We ran HSE06 (partly with r2SCAN force constants) + T-matrix and Boltzmann transport on substitutional P on the Ga site in GaInZnO4 in No. 160 (ordered host, 1×10²⁰ defects per cm³ in charge state +2, excluding free-carrier scattering) (remark: the same calculation in r2SCAN missed its lab check on dopants that give free carriers; the real, disordered material conducts heat much less well) and found that its average phonon-defect relaxation rate 1/τ at 0.5 THz, mass mismatch only is 0.0016 ns⁻¹, its average phonon-defect relaxation rate 1/τ at 1 THz, mass mismatch only is 0.025 ns⁻¹, its average phonon-defect relaxation rate 1/τ at 1.5 THz, mass mismatch only is 0.12 ns⁻¹, its average phonon-defect relaxation rate 1/τ at 2 THz, mass mismatch only is 0.35 ns⁻¹, its average phonon-defect relaxation rate 1/τ at 3 THz, mass mismatch only is 0.54 ns⁻¹ and its average phonon-defect relaxation rate 1/τ at 4 THz, mass mismatch only is 2.5 ns⁻¹.
We ran r2SCAN + T-matrix and Boltzmann transport on substitutional Sr on the C site in 3C-SiC (charge state +4, free-carrier scattering neglected, defect concentration 1 × 10²⁰ cm⁻³) (remark: this method missed its lab check on dopants that give free carriers; rough, as an atom is too loosely held to be harmonic) and found that its average phonon-defect relaxation rate 1/τ at 2 THz, mass mismatch only is 0.57 ns⁻¹, its average phonon-defect relaxation rate 1/τ at 3 THz, mass mismatch only is 4.0 ns⁻¹, its average phonon-defect relaxation rate 1/τ at 4 THz, mass mismatch only is 22 ns⁻¹, its average phonon-defect relaxation rate 1/τ at 6 THz, mass mismatch only is 320 ns⁻¹, its average phonon-defect relaxation rate 1/τ at 8 THz, mass mismatch only is 100 ns⁻¹ and its average phonon-defect relaxation rate 1/τ at 12 THz, mass mismatch only is 66 ns⁻¹.
We ran PBEsol (partly with r2SCAN force constants) + T-matrix and Boltzmann transport on substitutional Ta on the Al site in wurtzite AlN (charge state +2, free-carrier scattering neglected, defect concentration 1 × 10²⁰ cm⁻³) (remark: the same calculation in r2SCAN missed its lab check on dopants that give free carriers) and found that its average phonon-defect relaxation rate 1/τ at 2 THz, mass mismatch only is 8.6 ns⁻¹, its average phonon-defect relaxation rate 1/τ at 3 THz, mass mismatch only is 170 ns⁻¹, its average phonon-defect relaxation rate 1/τ at 4 THz, mass mismatch only is 430 ns⁻¹, its average phonon-defect relaxation rate 1/τ at 6 THz, mass mismatch only is 73 ns⁻¹, its average phonon-defect relaxation rate 1/τ at 8 THz, mass mismatch only is 65 ns⁻¹ and its average phonon-defect relaxation rate 1/τ at 12 THz, mass mismatch only is 72 ns⁻¹.
We ran HSE06 (partly with r2SCAN force constants) + T-matrix and Boltzmann transport on substitutional Nb on the Al site in alpha-Al2O3 in No. 167 (defect conc. 1E20/cm3, q = -1, 3 unpaired e⁻, excl. free-carrier scattering) (remark: the same calculation in r2SCAN missed its lab check on dopants that give free carriers; leaves out scattering by the defect's spin or reorientation) and found that its average phonon-defect relaxation rate 1/τ at 2 THz, mass mismatch only is 0.55 ns⁻¹, its average phonon-defect relaxation rate 1/τ at 3 THz, mass mismatch only is 4.2 ns⁻¹, its average phonon-defect relaxation rate 1/τ at 4 THz, mass mismatch only is 27 ns⁻¹, its average phonon-defect relaxation rate 1/τ at 6 THz, mass mismatch only is 200 ns⁻¹, its average phonon-defect relaxation rate 1/τ at 8 THz, mass mismatch only is 81 ns⁻¹ and its average phonon-defect relaxation rate 1/τ at 12 THz, mass mismatch only is 40 ns⁻¹.
We ran r2SCAN + T-matrix and Boltzmann transport on substitutional Zn on the Sn site in rutile SnO2 in No. 136 (charge state -2, free-carrier scattering neglected, defect concentration 1 × 10²⁰ cm⁻³) (remark: this method missed its lab check on dopants that give free carriers; the change in the bonds probably reaches beyond the atoms calculated) and found that its average phonon-defect relaxation rate 1/τ at 1.5 THz, mass mismatch only is 0.16 ns⁻¹, its average phonon-defect relaxation rate 1/τ at 2 THz, mass mismatch only is 0.54 ns⁻¹, its average phonon-defect relaxation rate 1/τ at 3 THz, mass mismatch only is 3.6 ns⁻¹, its average phonon-defect relaxation rate 1/τ at 4 THz, mass mismatch only is 19 ns⁻¹, its average phonon-defect relaxation rate 1/τ at 6 THz, mass mismatch only is 34 ns⁻¹ and its average phonon-defect relaxation rate 1/τ at 8 THz, mass mismatch only is 28 ns⁻¹.
When W on C's site in C in Fd-3m (neutral, 2 unpaired electrons, 1e20 defects/cm³) is calculated with r2SCAN + T-matrix and Boltzmann transport (remark: this method missed its lab check; leaves out scattering by the defect's spin or reorientation), the average phonon-defect relaxation rate 1/τ at 4 THz, mass mismatch only is 26 ns⁻¹, the average phonon-defect relaxation rate 1/τ at 6 THz, mass mismatch only is 1400 ns⁻¹, the average phonon-defect relaxation rate 1/τ at 8 THz, mass mismatch only is 240 ns⁻¹, the average phonon-defect relaxation rate 1/τ at 12 THz, mass mismatch only is 75 ns⁻¹, the average phonon-defect relaxation rate 1/τ at 16 THz, mass mismatch only is 54 ns⁻¹ and the average phonon-defect relaxation rate 1/τ at 24 THz, mass mismatch only is 76 ns⁻¹.
We ran r2SCAN + T-matrix and Boltzmann transport on substitutional N on the O site in beta-Ga2O3 (three-coordinate oxygen site (two Ga_tet neighbors), defect charge +1, N relaxed off-center, electron–phonon scattering not included, 1 × 10²⁰ defects per cm³) (remark: this method missed its lab check on dopants that give free carriers; the longest shear waves are probably too slow) and found that its average phonon-defect relaxation rate 1/τ at 1 THz, mass mismatch only is 6e-05 ns⁻¹.
We ran PBEsol (partly with r2SCAN force constants) + T-matrix and Boltzmann transport on Zr at a substitutional site in diamond cubic Si (1×10²⁰ cm⁻³ neutral defects, Zr displaced from the lattice site after relaxation) (remark: the same calculation in r2SCAN missed its lab check; from a small supercell, whose images affect the defect strongly) and found that its average phonon-defect relaxation rate 1/τ at 1 THz, mass mismatch only is 0.19 ns⁻¹, its average phonon-defect relaxation rate 1/τ at 1.5 THz, mass mismatch only is 1.3 ns⁻¹, its average phonon-defect relaxation rate 1/τ at 2 THz, mass mismatch only is 6.8 ns⁻¹, its average phonon-defect relaxation rate 1/τ at 3 THz, mass mismatch only is 150 ns⁻¹, its average phonon-defect relaxation rate 1/τ at 4 THz, mass mismatch only is 54 ns⁻¹ and its average phonon-defect relaxation rate 1/τ at 6 THz, mass mismatch only is 42 ns⁻¹.
When substitutional Au on the Si site in beta-Si3N4 (defect charge -3, Au in a relaxed off-site position, scattering by free carriers excluded, 1e20 defects per cm³) is calculated with r2SCAN + T-matrix and Boltzmann transport (remark: this method missed its lab check on dopants that give free carriers; this method makes the pure crystal's conductivity far too high), the average phonon-defect relaxation rate 1/τ at 2 THz, mass mismatch only is 8.1 ns⁻¹, the average phonon-defect relaxation rate 1/τ at 3 THz, mass mismatch only is 120 ns⁻¹, the average phonon-defect relaxation rate 1/τ at 4 THz, mass mismatch only is 450 ns⁻¹, the average phonon-defect relaxation rate 1/τ at 6 THz, mass mismatch only is 140 ns⁻¹, the average phonon-defect relaxation rate 1/τ at 8 THz, mass mismatch only is 83 ns⁻¹ and the average phonon-defect relaxation rate 1/τ at 12 THz, mass mismatch only is 71 ns⁻¹.
When substitutional B on the O site in rock-salt MgO (1×10²⁰ cm⁻³ defects in the +3 charge state, B displaced on relaxation into an interstitial–vacancy-like pair, without phonon–carrier scattering) is calculated with r2SCAN + T-matrix and Boltzmann transport (remark: this method missed its lab check on dopants that give free carriers), the average phonon-defect relaxation rate 1/τ at 2 THz, mass mismatch only is 0.0037 ns⁻¹, the average phonon-defect relaxation rate 1/τ at 3 THz, mass mismatch only is 0.017 ns⁻¹, the average phonon-defect relaxation rate 1/τ at 4 THz, mass mismatch only is 0.051 ns⁻¹, the average phonon-defect relaxation rate 1/τ at 6 THz, mass mismatch only is 0.20 ns⁻¹, the average phonon-defect relaxation rate 1/τ at 8 THz, mass mismatch only is 0.28 ns⁻¹ and the average phonon-defect relaxation rate 1/τ at 12 THz, mass mismatch only is 10 ns⁻¹.
We ran HSE06 (partly with r2SCAN force constants) + T-matrix and Boltzmann transport on Fe on Ge's site in zinc-blende GeSi in F-43m (ordered model, charge -1, 1 unpaired electron, no free-carrier scattering, 1e20 defects/cm³) (remark: the same calculation in r2SCAN missed its lab check on dopants that give free carriers; leaves out scattering by the defect's spin or reorientation; rough, as its electronic state depends on the k-points; the real, disordered material conducts heat much less well) and found that its average phonon-defect relaxation rate 1/τ at 0.5 THz, mass mismatch only is 0.00050 ns⁻¹, its average phonon-defect relaxation rate 1/τ at 1 THz, mass mismatch only is 0.0085 ns⁻¹, its average phonon-defect relaxation rate 1/τ at 1.5 THz, mass mismatch only is 0.048 ns⁻¹, its average phonon-defect relaxation rate 1/τ at 2 THz, mass mismatch only is 0.19 ns⁻¹, its average phonon-defect relaxation rate 1/τ at 3 THz, mass mismatch only is 2.6 ns⁻¹ and its average phonon-defect relaxation rate 1/τ at 4 THz, mass mismatch only is 6.7 ns⁻¹.
We ran PBEsol (partly with r2SCAN force constants) + T-matrix and Boltzmann transport on substitutional Sc on the Zn site in zincite (ZnO) (charge state +1, free-carrier scattering neglected, defect concentration 1 × 10²⁰ cm⁻³) (remark: the same calculation in r2SCAN missed its lab check on dopants that give free carriers; the longest shear waves are probably too slow) and found that its average phonon-defect relaxation rate 1/τ at 0.5 THz, mass mismatch only is 0.0012 ns⁻¹ and its average phonon-defect relaxation rate 1/τ at 1 THz, mass mismatch only is 0.018 ns⁻¹.